Computed values

- Ge vacancy near the GeO₂/Ge(001) interface, 2.1 Å into Ge from interface 1, 4-fold Ge-coordinated site: DFT-HSE06 (remark: one site in one model; a metastable level; includes a wider rearrangement of the stack; its rebonding leaves an atom further out short of a bond; not converged with the cell's size; this method missed its lab check; includes rebonding) optical (vertical) transition level ε_opt(-4→-3) above the valence band edge of Ge 0.39 eV, Franck-Condon relaxation energy in charge state -3 after the vertical transition from -4 0.26 eV, configuration-coordinate difference ΔQ between the -3 and -4 charge states 15.9 amu^½ Å
- Si vacancy near the interface of coherently strained Ge on Si(001), 3.4 Å into Si from interface 1, 4-fold Si-coordinated site: DFT-HSE06 (remark: one site in one model; one charge is only metastable; a nearby site is lower; a lower state of another sort isn't counted; the defect moves or rebonds away from this site; this method missed its lab check; includes rebonding) optical (vertical) transition level ε_opt(0→-1) above the valence band edge of Ge 0.01 eV, Franck-Condon relaxation energy in charge state -1 after the vertical transition from 0 0.24 eV, configuration-coordinate difference ΔQ between the 0 and -1 charge states 9.7 amu^½ Å
- interstitial O near the Ge(001)/Al₂O₃ interface, 1.5 Å into the Ge from interface 2, the lower (001) face of Ge against Al2O3, bonded to 2 Ge at charge 0, bonded to 1 Al + 2 Ge at charge -2: DFT-HSE06 (remark: one site in one model; a metastable level; not converged with the cell's size; this method missed its lab check) optical (vertical) transition level ε_opt(-2→-1) above the valence band edge of Ge 0.17 eV, Franck-Condon relaxation energy in charge state -1 after the vertical transition from -2 0.39 eV, configuration-coordinate difference ΔQ between the -1 and -2 charge states 3.6 amu^½ Å